Compound  System  Functional  Remark  In segregation energy relative to the film centre, negative when favourable [eV per In]
free-standing (110)-cut membrane of rutile-structured SnO2 (P42/mnm) comprising 6 cationic layers  p(2×1), clean surfaces, 2 substitutional In at Sn sites with 1 O vacancy per 43 Å² cell, dopants in the surface cation layer  LDA on r²SCAN+rVV10 geometries  the same calculation in r2SCAN+rVV10 missed its lab check  -1.072
m-Hf0.5Zr0.5O2 (001) slab in vacuum (P21/c, 6 cation layers)  Hf and Zr planes in alternation, 2×1 cell, bare slab, 2 In substituted for Hf and 1 O vacancy per 53 Å² cell, dopants in the surface cation layer of the pre-doping lower-vacuum-level face  LDA on r²SCAN+rVV10 geometries  the same calculation in r2SCAN+rVV10 missed its lab check  -0.937